First-principles data

Q: What does PBEsol give for Ca4LaY3Te7S (Cm, monoclinic) (pair in the far arrangement)?
A: The DOS within ~0.4 eV of EF is 0.426 states/eV per atom and the pair interaction energy (negative = attractive) is 0.042 eV.

Q: What does PBEsol give for Al4GaB7P12 (P3m1) (far pair)?
A: The DOS within ~0.4 eV of EF is 0.052 states/eV per atom.

Q: What does TASK give for HfZr2Pd4As4 (P1, triclinic)?
A: The DOS within ~0.4 eV of EF is 0.166 states/eV per atom.

Task: estimate the LAK result for Mg3Al (Fmmm, orthorhombic).
Answer: DOS within ~0.4 eV of EF 0.365 states/eV per atom

Q: What does OFR2 give for Hg_{Al} (next to 6 Al and 6 Nb) in HfNb7Al2C6 (P3m1, trigonal) (doped with 12.5% mercury)?
A: The DOS within ~0.4 eV of EF is 0.237 states/eV per atom.

Task: estimate the r2SCAN result for neutral v_{Pt} in Co2Pt3Ni (P-3, trigonal) (supercell size: 36 atoms).
Answer: DOS within ~0.4 eV of EF 0.907 states/eV per atom, DOS spin polarization near EF -59.46 %, net spin magnetisation per cell 34.4 μB and largest single-site spin moment (m_max) 2.136 μB

Task: estimate the r2SCAN result for Mo_{Cr} (next to 3 Al and 9 Cr) in Cr5Al8 (R3m, rhombohedral) (1 of 10 replaced) (remark: doubtful).
Answer: DOS within ~0.4 eV of EF 0.579 states/eV per atom, DOS spin polarization near EF -7.96 %, net spin magnetisation per cell 6.595 μB and largest single-site spin moment (m_max) 2.749 μB

Task: estimate the vdW-DF-C09 result for Co substituting for Cu in Hf2CuGa (Fm-3m) (25% Co) (remark: doubtful: the cells may differ in a second way, such as a distortion that only some of them made, so their differences needn't come from the stated change).
Answer: DOS within ~0.4 eV of EF 0.633 states/eV per atom

Q: What does HSE06 give for C_{N} (next to 3 Al and 1 Mo) in MoAlN2 (P3m1, trigonal) (doped with 12.5% carbon)?
A: The DOS within ~0.4 eV of EF is 0.359 states/eV per atom.

Q: What does PBEsol give for Ru_{Co} (next to 10 Co and 2 Nb) in NbCo5 (C2/c, monoclinic) (1 of 30 replaced)?
A: The DOS within ~0.4 eV of EF is 1.255 states/eV per atom, the DOS spin polarization near EF is -31.36 %, the net spin magnetisation per cell is 29.19 μB and the largest single-site spin moment (m_max) is 1.171 μB.

Task: estimate the LDA result for Te_{P} in MgCuPI (Pmm2, orthorhombic) (doped with 25% tellurium).
Answer: DOS within ~0.4 eV of EF 0.376 states/eV per atom

Task: estimate the r2SCAN result for neutral v_{S} in a sheet of RuS (supercell size: 36 atoms).
Answer: DOS within ~0.4 eV of EF 0.496 states/eV per atom

Q: What does r2SCAN+SOC give for Br_{Te} in Co2AuTe4 (I41/amd, tetragonal) (1 of 16 replaced)?
A: The DOS within ~0.4 eV of EF is 0.318 states/eV per atom.

Task: estimate the r2SCAN+rVV10 result for BaCa2LaNi (P4/mmm, tetragonal).
Answer: DOS within ~0.4 eV of EF 0.884 states/eV per atom

Q: What does r2SCAN give for InCoSb (F-43m, cubic)?
A: The DOS within ~0.4 eV of EF is 0.675 states/eV per atom.

Task: estimate the PBEsol result for As_{Ti} in CsCl-type TiRu (1 of 16 replaced).
Answer: DOS within ~0.4 eV of EF 0.301 states/eV per atom

Task: estimate the r2SCAN+rVV10 result for Ta_{Sc} in Sc2Se (P63/mmc, hexagonal) (1 of 16 replaced).
Answer: DOS within ~0.4 eV of EF 1.135 states/eV per atom

Task: estimate the HSE06+D3(BJ) result for P substituting for Te in Ti3S5Te (P3m1) (1 in 4).
Answer: DOS within ~0.4 eV of EF 0.164 states/eV per atom

Q: What does LDA give for Rb2MoWCl12 (R-3m, rhombohedral)?
A: The DOS within ~0.4 eV of EF is 0.617 states/eV per atom, the DOS spin polarization near EF is 47.93 % and the largest single-site spin moment (m_max) is 0.920 μB.

Task: estimate the OFR2 result for Hf_{In} in blue gold (AuIn2) (doped with 6.25% hafnium).
Answer: DOS within ~0.4 eV of EF 0.372 states/eV per atom

Q: What does r2SCAN give for neutral As_{i} in CaLaPd5As2 (P4/mmm, tetragonal) (supercell size: 36 atoms)?
A: The DOS within ~0.4 eV of EF is 0.362 states/eV per atom.

Task: estimate the PBEsol result for Li substituting for Mg (next to 1 Cu, 9 Mg and 2 Y) in Mg11YCu (C2/m) (9.09% Li).
Answer: DOS within ~0.4 eV of EF 0.508 states/eV per atom

Task: estimate the TASK result for TiMo3STe7 (Pm, monoclinic).
Answer: DOS within ~0.4 eV of EF 0.437 states/eV per atom

Q: What does r2SCAN give for RbTl4AgO2S (P4/mmm, tetragonal)?
A: The DOS within ~0.4 eV of EF is 0.153 states/eV per atom.